Computed values

near-interface N_O plus H in an a-HfO2/a-In3GaZn2O8 stack, distance from interface 1 into the amorphous In3GaZn2O8: 6.4 Å / hybrid DFT (HSE06) (remark: one site in one model; a metastable level; the glass itself may hold the carrier; the passivant doesn't stay bonded at the defect; includes a wider rearrangement of the stack; its depth differs with its charge; this method missed its lab check) / defect level (+5/+4) above EV of a-In3GaZn2O8 0.49 eV / defect level (+3/+2) above EV of a-In3GaZn2O8 2.00 eV